First-principles data

## Ba2 O5 Sc2 (C2/m)
PBEsol results
density: 5.080 g/cm³
mean distance to the nearest neighbour: 2.118 Å
lattice constant a: 11.68 Å
lattice constant b: 4.195 Å
lattice constant c: 6.229 Å
β of the conventional cell: 107.8 °

## Pb2 S3 Zn1 (Cmcm)
HSE06 results
density: 6.711 g/cm³
mean distance to the nearest neighbour: 2.529 Å
lattice constant a: 5.859 Å
lattice constant b: 16.55 Å
lattice constant c: 5.880 Å
mean distance from the Zn site to its 6 nearest neighbours: 2.735 Å

## Al1 Ta1 Ti1 W1 (P4mm)
r2SCAN results
density: 11.11 g/cm³
mean distance to the nearest neighbour: 2.758 Å
mean distance from Ta to its 14 nearest neighbours: 2.966 Å

## Hf3 Sc1 Ti2 (P-62m)
r2SCAN results
density: 8.942 g/cm³
mean distance to the nearest neighbour: 3.033 Å
lattice constant a: 5.448 Å
lattice constant c: 4.884 Å
mean distance from the Ti site to its 12 nearest neighbours: 3.084 Å

## Cd1 Mg1 O4 Zn2 (I-42m)
r2SCAN results
density: 5.386 g/cm³
mean distance to the nearest neighbour: 1.994 Å
lattice constant a: 4.715 Å
lattice constant c: 9.192 Å
mean distance from the O site to its 4 nearest neighbours: 2.029 Å

## F6 Hg1 Rb1 Sc1 (P312)
HSE06 results
density: 4.167 g/cm³
mean distance to the nearest neighbour: 2.154 Å
lattice constant a: 5.926 Å
lattice constant c: 5.831 Å
mean distance from the Sc site to its 6 nearest neighbours: 2.027 Å

## Al1 C1 Hf1 Sc2 (P4/mmm)
r2SCAN results
density: 5.710 g/cm³
mean distance to the nearest neighbour: 2.420 Å
lattice constant a: 4.466 Å
lattice constant c: 4.482 Å
mean distance from the Hf site to its 2 nearest neighbours: 2.241 Å

## C1 Si3 (P-3m1)
PBEsol results
density: 2.756 g/cm³
mean distance to the nearest neighbour: 2.017 Å
lattice constant a: 3.372 Å
lattice constant c: 11.79 Å
mean distance from the C site to its 4 nearest neighbours: 1.991 Å

## S1 Se7 Sn3 Zr1 (P3m1)
r²SCAN+D3(BJ) results
density: 5.567 g/cm³
mean distance to the nearest neighbour: 2.685 Å
lattice constant a: 3.795 Å
lattice constant c: 24.69 Å
mean distance from the Zr site to its 6 nearest neighbours: 2.691 Å

## F1 La1 Te1 (R-3m)
r2SCAN results
density: 5.484 g/cm³
mean distance to the nearest neighbour: 2.862 Å
lattice constant a: 4.397 Å
lattice constant c: 30.98 Å
mean distance from the Te site to its 4 nearest neighbours: 3.198 Å

## Al1 Co1 Ir1 Zr1 (F-43m), (001) biaxial strain, ε = -1.2%
r2SCAN results
density: 10.27 g/cm³
mean distance to the nearest neighbour: 2.687 Å
shortest distance from Ir to its first shell of neighbours: 2.687 Å
longest distance from Ir to its first shell of neighbours: 2.687 Å
strain normal to the (001) plane: 1.293 %

## ordered CdSe<sub>0.25</sub>Te<sub>0.75</sub> (Cmmm)
r2SCAN results
density: 7.044 g/cm³
mean distance to the nearest neighbour: 2.962 Å
lattice constant a: 8.497 Å
lattice constant b: 11.99 Å
lattice constant c: 4.217 Å
mean distance from the Cd site to its 6 nearest neighbours: 2.995 Å

## Ga3 P3 S3 Tl2 (Pm)
HSE06 results
density: 5.111 g/cm³
mean distance to the nearest neighbour: 2.347 Å
lattice constant a: 5.646 Å
lattice constant b: 3.931 Å
lattice constant c: 11.81 Å
β of the conventional cell: 90.55 °

## Sc2HfLi (P4/mmm)
PBEsol results
density: 5.156 g/cm³
mean distance to the nearest neighbour: 3.101 Å
lattice constant a: 3.159 Å
lattice constant c: 8.885 Å
mean distance from the Li site to its 12 nearest neighbours: 3.200 Å

## La4 O4 Pb1 Sn3 (I4mm)
r2SCAN results
density: 6.916 g/cm³
mean distance to the nearest neighbour: 2.634 Å
lattice constant a: 5.813 Å
lattice constant c: 16.81 Å
mean distance from Sn to its 4 nearest neighbours: 3.152 Å
mean distance from Pb to its 4 nearest neighbours: 3.163 Å

## Ge1 Mo1 P3 Ta3 (Amm2)
r2SCAN results
density: 10.53 g/cm³
mean distance to the nearest neighbour: 2.517 Å
lattice constant a: 3.331 Å
lattice constant b: 6.624 Å
lattice constant c: 11.49 Å
mean distance from the Ge site to its 6 nearest neighbours: 2.582 Å

## Ag1 Ti1 (Pmma)
r2SCAN results
density: 7.542 g/cm³
mean distance to the nearest neighbour: 2.862 Å
lattice constant a: 4.663 Å
lattice constant b: 2.894 Å
lattice constant c: 5.082 Å
mean distance from the Ag site to its 12 nearest neighbours: 2.894 Å

## Cd3 Mg1 S3 Te1 (R3m)
HSE06 results
density: 4.490 g/cm³
mean distance to the nearest neighbour: 2.545 Å
lattice constant a: 8.475 Å
lattice constant c: 10.44 Å
mean distance from the Mg site to its 4 nearest neighbours: 2.544 Å

## P2 Pd2 Y1 (P4/mmm)
r2SCAN results
density: 7.282 g/cm³
mean distance to the nearest neighbour: 2.481 Å
lattice constant a: 4.012 Å
lattice constant c: 5.153 Å
mean distance from the Y site to its 16 nearest neighbours: 3.153 Å

## Pt5 Rh1 (C2/m)
r2SCAN results
density: 19.85 g/cm³
mean distance to the nearest neighbour: 2.744 Å
lattice constant a: 9.172 Å
lattice constant b: 2.770 Å
lattice constant c: 7.846 Å
β of the conventional cell: 115.2 °

## Cr1 Ir6 Mo2 Zn3 (Cmmm)
r2SCAN results
density: 15.83 g/cm³
mean distance to the nearest neighbour: 2.633 Å
lattice constant a: 3.948 Å
lattice constant b: 11.85 Å
lattice constant c: 7.147 Å
mean distance from Mo to its 12 nearest neighbours: 2.717 Å

## Ag2 Pb1 S2 Se2 Si1 (C2)
PBEsol results
density: 6.128 g/cm³
mean distance to the nearest neighbour: 2.361 Å
lattice constant a: 10.37 Å
lattice constant b: 6.709 Å
lattice constant c: 6.697 Å
β of the conventional cell: 128.5 °

## Nb1 Ni2 V1 (Imma)
r2SCAN results
density: 8.261 g/cm³
mean distance to the nearest neighbour: 2.497 Å
lattice constant a: 4.320 Å
lattice constant b: 4.338 Å
lattice constant c: 11.21 Å
mean distance from Nb to its 14 nearest neighbours: 2.787 Å

## Ag2SnS2Se (Cmc21)
r2SCAN results
density: 5.161 g/cm³
mean distance to the nearest neighbour: 2.467 Å
lattice constant a: 12.37 Å
lattice constant b: 7.230 Å
lattice constant c: 6.869 Å
mean distance from the Ag site to its 4 nearest neighbours: 2.588 Å